Calculations on Ti3RuSe6 (space group R-3) with DFT (r2SCAN) yield an elastic stiffness C12 of 29.2 GPa and an elastic stiffness C14 of -1.6 GPa.
Calculations on La3CoGa2 (space group C2/c) with DFT (r2SCAN) yield an elastic stiffness C46 of 2.4 GPa.
With DFT (r2SCAN), we obtain for PtAuSbO6 (space group C2/c) an elastic stiffness C44 of 83.6 GPa, an elastic stiffness C55 of 50.4 GPa, an elastic stiffness C66 of 56.1 GPa, an elastic stiffness C15 of 43.4 GPa, an elastic stiffness C25 of 15.1 GPa and an elastic stiffness C35 of 58.6 GPa.
With DFT (r2SCAN), we obtain for tetragonal Sn4Ir3MgSr2 (space group P-4m2) an elastic stiffness C44 of 18.4 GPa.
Calculations on tetragonal GaBa5Si2 (space group I4/mcm) with DFT (r2SCAN) yield an elastic stiffness C12 of 16.8 GPa and an elastic stiffness C44 of 8.4 GPa.
With DFT (r2SCAN), we obtain for orthorhombic Sn3Sc7C2 (space group Cmmm) an elastic stiffness C44 of 22.4 GPa.
Calculations on V3Cr2Rh (space group P4/mmm) with DFT (r2SCAN) yield an elastic stiffness C44 of 53.3 GPa and an elastic stiffness C66 of 49.9 GPa.
With DFT (r2SCAN), we obtain for monoclinic Pd2Ni2Zr2HfSb4 (space group Pm) an elastic stiffness C55 of 35.6 GPa, an elastic stiffness C15 of 1.3 GPa, an elastic stiffness C25 of -12.6 GPa and an elastic stiffness C35 of 1.0 GPa.